Calculations on Ta2SiC in P63/mmc with DFT (r2SCAN) yield a first-step aluminum uptake by weight of starting material of 3.4 %.
Calculations on HfNbS in Pnma with DFT (r2SCAN) yield a first-step aluminum uptake by weight of starting material of 4.4 %.
With DFT (r2SCAN), we obtain for Ta2NiRu in Fm-3m a first-step aluminum uptake by weight of starting material of 1.4 %.
With DFT (r2SCAN), we obtain for DyNiGe2 in Immm a first-step aluminum uptake by weight of starting material of 4.9 %.
With DFT (r2SCAN), we obtain for Y2Cu3Ga in Fmmm a first-step aluminum uptake by weight of starting material of 6.8 %.
Calculations on Nb5S4 in I4/m with DFT (r2SCAN) yield a first-step aluminum uptake by weight of starting material of 4.6 %.
Calculations on Ti2Ta2AlC3 in P63/mmc with DFT (r2SCAN) yield a first-step aluminum uptake by weight of starting material of 10.4 %.
Calculations on Ni4GeSi3 in P2_1/m with DFT (r2SCAN) yield a first-step aluminum uptake by weight of starting material of 6.9 %.